DFT results

r2SCAN run on BiInSn6Te8 (space group Pm) finished: E_f = -0.26 eV per atom
r²SCAN+rVV10 run on Sc8GeTe12 (space group P-3m1) finished: E_f = -1.25 eV per atom
r2SCAN run on TlTa6S4 (space group Pmc21) finished: E_f = -0.76 eV per atom
r2SCAN run on Y8O10(O2)F2 (space group Cm) finished: E_f = -3.75 eV per atom
r²SCAN+rVV10 run on Cu16Cd8Sn7MoTe24Se7F (space group Cm) finished: E_f = -0.28 eV per atom
r2SCAN run on Li2PdSn (space group F-43m) finished: E_f = -0.59 eV per atom
r²SCAN+rVV10 run on Ta4Se9 (space group P3m1) finished: E_f = -0.77 eV per atom
r2SCAN run on ThSn2O4 (space group I4/mmm) finished: E_f = -2.53 eV per atom
r²SCAN+rVV10 run on Cu4Al6P16S (space group Fd-3m) finished: E_f = -0.35 eV per atom
PBE0 run on BaSrYAlO5 (space group Ima2) finished: E_f = -3.17 eV per atom
r2SCAN run on In4GeS4 (space group Pa-3) finished: E_f = -0.64 eV per atom
r2SCAN run on Ga15TcON15 (space group Cm) finished: E_f = -0.58 eV per atom
r2SCAN run on MgCr2O7 (space group R-3m) finished: E_f = -2.03 eV per atom
PBEsol run on BaB2C2 (space group P4/mbm) finished: E_f = -0.23 eV per atom
r2SCAN run on YTc3B2 (space group P6/mmm) finished: E_f = -0.31 eV per atom
r2SCAN run on kagome Fe3Sn2 (space group R-3m) finished: E_f = 0.07 eV per atom
PBE0 run on δ-LiV2O5 finished: E_f = -2.50 eV per atom
r2SCAN run on Li31MnO8SeCl15 (space group Cm) finished: E_f = -1.97 eV per atom
r2SCAN run on Ru3IrTe8 (space group P2/m) finished: E_f = -0.35 eV per atom
r²SCAN+rVV10 run on MgSi4C4O (space group P3m1) finished: E_f = -0.84 eV per atom
r2SCAN run on Ru2MnIn (space group I4/mmm) finished: E_f = -0.01 eV per atom
r2SCAN run on In2Ga4O9 (space group P-3c1) finished: E_f = -1.95 eV per atom
r2SCAN run on Sr8Hf2TiGe5O24 (space group I41/amd) finished: E_f = -2.88 eV per atom
r2SCAN run on Cs4Cd6S9 (space group P1) finished: E_f = -0.98 eV per atom